Calculated properties

* monoclinic (P21/c) ZrO2 with In on 6.25% of the cation sites and compensating vacancies on 1.56% of the O sites, stress-free, one quasi-random Zr30In2O63 cell: r2SCAN+rVV10 effective coordination number of indium 6.1, average bond length of In 2.173 angstrom, effective coordination number of zirconium 6.6, average bond length of Zr 2.140 angstrom, effective coordination number of oxygen 3.4, average bond length of O 2.142 angstrom
* one Sr atom on free-standing graphene with a 555-777 divacancy: r2SCAN+rVV10 (remark: not checked against measurements) barrier to cross the sheet from its landing position 9.84 eV
* HCl-covered rutile TiO₂(110) (1.7 HCl/nm², initially bare), surface area of 1.15 nm² per cell: r2SCAN+rVV10 (remark: sensitive to the slab's thickness) valence-band maximum (VBM) of the upper half-slab on the absolute vacuum scale -7.92 eV, LUMO level of the upper half of the slab relative to vacuum -5.39 eV
* the reaction W(N(CH3)2)* → W(CH3NCH2)* + H* on W(110): rev-vdW-DF2 (remark: this method puts whole depositions too far uphill) ΔE_rxn (species adsorbed separately) -0.74 eV
* Sr-substituted m-phase HfO₂ (P21/c) with a Sr cation fraction of 3.12% and a compensating O-vacancy fraction of 1.56%, Hf₃₁SrO₆₃ SQS supercell, one configuration, matched to the polar phase's (111) plane at -1% biaxial strain, own lowest-energy orientation: r2SCAN+rVV10 (remark: the monoclinic phase is strongly distorted) volumetric mass density 9.911 g/cc, effective polar phonon frequency ω_eff 289 1/cm
* gaseous Zn(iBu), name: isobutylzinc: ωB97X-D3(BJ) centre-to-ligand Zn–C distance 2.050 angstrom
* SiH₄ on amorphous Al₂O₃ with fluorine at 7.2 per nm², adsorbed without dissociation, 0.90/nm²: r2SCAN+rVV10 (remark: one small patch, and a learned potential made the glass; the surface is metastable, as it has a lower form) adsorption-induced deformation energy of the surface 0.10 eV, energy cost of distorting the adsorbate from its free geometry to its adsorbed geometry 0.05 eV, interaction term of the adsorption energy, with adsorbate and surface in their deformed geometries -0.60 eV, nonlocal correlation contribution to the adsorption energy (dispersion) -0.15 eV, ΔZPVE upon adsorption 0.07 eV, highest-frequency harmonic mode of the adsorbate 2298 1/cm
* the reaction CHCCCH2CHC* + O* → CHCCCHCHC* + OH* on Rh(211): harmonic transition-state theory on RPBE//rev-vdW-DF2 lg(kf/s⁻¹) at 200 °C, site-normalised, unit coverages 0.6, lg(kf/s⁻¹) at 300 °C, site-normalised, unit coverages 2.7, lg(kf/s⁻¹) at 400 °C, site-normalised, unit coverages 4.3, 300 °C reverse rate constant per site at unit coverages, log10(k/s⁻¹) 1.1
* baddeleyite-type HfO₂, complex formed by a fluorine-for-oxygen substitution and a fluorine-for-oxygen substitution, charge -1, spin 1/2, on the O site with 3 Hf at a mean 2.08 Å and the O site with 3 Hf at a mean 2.08 Å, about C1 symmetry, nucleus: O with 3 Hf at 2.02 to 2.09 Å, 3.64 Å from the atom with the most spin: HSE oxygen-17 hyperfine interaction tensor eigenvalue closest to zero -7.98 MHz, intermediate-magnitude principal value of the ¹⁷O hyperfine tensor -8.60 MHz, ¹⁷O HFC principal value Aii (greatest in magnitude) -22.8 MHz, core-polarization contribution to the ¹⁷O isotropic hyperfine coupling constant 3.36 MHz
* clean (110) surface of RuAl, surface Al atom (bonded to 6 Ru and 3 Al, and to F of the adsorbate; level with the adsorbate-free surface's top heavy atom) beside reacted SiF4 (split into F3Si (on Ru) and F (on Al and Ru)), surface coverage 1.00 nm⁻²: r2SCAN ΔSCF on r2SCAN+rVV10 geometries (remark: its lab check passed, but had no case like this; other products may be lower) Al 2p3/2 CLS relative to the substrate component 0.78 eV, Al 2p3/2 BE shift from the substrate line (initial-state part only) 0.70 eV, screening component of the substrate-referenced aluminum 2p3/2 binding-energy shift 0.08 eV
* NH₂ on Mo(110) in the presence of preadsorbed Cp (2.3 × 10¹⁴ cm⁻²), in-plane cell area 1.75 nm²: r2SCAN+rVV10//rev-vdW-DF2 (remark: the same calculation in rev-vdW-DF2 missed its lab check on clean surfaces; the clean surface's cell may differ in width) coverage-induced change in adsorption energy from the clean surface (positive if weaker) 0.14 eV
* the aqueous cleavage of the Si-C bond of Si(CH2SiH3)F2-CH2SiH3 (a cluster model of SiC or SiCO) by acid hydrolysis with H3O⁺, 3 further explicit waters, etchant at 1 mol/L, direct path with no adduct: LC-ωPBE-D3(BJ)/SMD//B3LYP-D4 (remark: this method missed its lab check; the change with temperature is unreliable; probably too high, as the hydronium must stay beside the bond) log₁₀(k_TST/s⁻¹) per bond (80 °C, [etchant] = 1 M) -18.1, log₁₀(k_TST/s⁻¹) per bond (160 °C, [etchant] = 1 M) -13.8
* HEtCp molecule adsorbed on the (0001) surface of ruthenium, EtCpH: 1-ethylcyclopentadiene: rev-vdW-DF2 nearest-neighbour C_ads–Ru_surf distance 2.17 angstrom, nearest-neighbour H_ads–Ru_surf distance 2.00 angstrom, maximum C–C bond distance in the adsorbate 1.53 angstrom, adsorbate C–H bond length 1.15 angstrom
* solid C24H54O3Si3 (SMILES CC(C)(C)[Si]1(C(C)(C)C)O[Si](C(C)(C)C)(C(C)(C)C)O[Si](C(C)(C)C)(C(C)(C)C)O1), molecular crystal, SG R-3c, 2 f.u./primitive cell: rev-vdW-DF2 mass per unit volume 1.141 g/cc, lattice constant a 9.965 Å, lattice constant c 48.226 Å
* aluminum nitride (AlN), carbon-for-aluminum substitution, charge 0, spin 1/2, about Cs symmetry, nucleus: N with 1 C at 1.48 Å and 3 Al at 1.94 to 2.03 Å, 1.48 Å from the atom with the most spin: DD-PBE0 on HSE06 geometries a_iso(¹⁴N) -3.54 MHz, b(¹⁴N) in A∥ = a + 2b 1.91 MHz, ¹⁴N quadrupole coupling constant e²qQ/h 3.24 MHz, N↑ − N↓ in the atom's Voronoi cell 0.030 electrons
* gas-phase dissociative ionization e⁻ + Li(dmae) → Li + dmae⁺ (rearranged) + 2 e⁻, dmae: 2-dimethylaminoethoxo: CCSD(T)//ωB97X-D3(BJ) (remark: not checked against measurements) thermochemical reaction threshold ΔE(0 K) 9.15 eV